DFT results

MACE-MPA-0 (machine-learned potential) gives IrPtAg2Al4 (space group P4mm) (-1.5% [100] uniaxial strain) an average volume per atom of 15.3 Å3/atom. DFT-PBEsol predicts that MoPd3Te2Se6 (space group P1) has an average volume per atom of 20.8 Å3/atom. DFT-PBEsol gives MnAu2Sn (space group Fm-3m) (+0.75% [111] uniaxial strain) an average volume per atom of 18.0 Å3/atom. MEAM (force field) predicts that MnFe (space group Cmmm) (+1.2% (010) biaxial strain) has an average volume per atom of 12.2 Å3/atom.